r2SCAN+SOC run on Rh2In3 (space group P-3m1), (0001)-oriented surface, film 21.9 angstroms in thickness finished: near-Fermi-level density of states (DOS, window half-width ≈ 0.2 eV) = 0.516 states/eV per atom
HSE06 run on HfPt6Ag (space group P4/mmm), neutral Ag_Hf center, 32-site supercell finished: near-Fermi-level density of states (DOS, window half-width ≈ 0.4 eV) = 0.675 states/eV per atom
HSE06 run on Ga7N3SbAs3 (space group R3) finished: theoretical density = 5.896 g/cc, mean NN distance = 2.151 Å, lattice parameter a = 9.712 Å, cell length c = 9.067 Å, average distance between As and its 4 nearest neighbours = 2.443 Å, average distance between Sb and its 4 nearest neighbours = 2.561 Å
TM run on Zr2Ti4TaMoGe4 (space group I4mm) (remark: doubtful: it includes the strain energy of another functional's geometry) finished: ΔEf = -0.63 eV atom⁻¹
PBEsol run on ZnCu3O4 (space group Pm-3m) finished: V/N = 9.3 Å3/atom
PBEsol+DMFT run on Co2B (space group I4/mcm) finished: largest persistent d-electron local moment in the paramagnet = 0.459 μB, largest equal-time local magnetic moment of any d shell = 1.493 μB
r2SCAN run on Hf3Ti2C2N3 (space group R-3m) finished: lattice parameter a = 3.162 Å, cell length c = 38.56 Å
MACE-MPA-0 (machine-learned potential) run on CaGe4O9 (space group C2) finished: V/N = 12.6 Å3/atom
r2SCAN+rVV10 run on PtPdS4 (space group C2/m) finished: V/N = 18.3 Å3/atom
PET-OMat-S (machine-learned potential) run on Ti2CrAg (space group P4/mmm) finished: V/N = 15.8 Å3/atom
r2SCAN run on HfTi2N (space group Cmmm) finished: theoretical E_gap = 0.00 eV
rev-vdW-DF2 run on Pd4Ge (space group Cmmm), (100)-oriented surface, film 4.0 angstroms in thickness (remark: doubtful: it includes the strain energy of another functional's geometry) finished: specific surface energy = 1.48 J/m²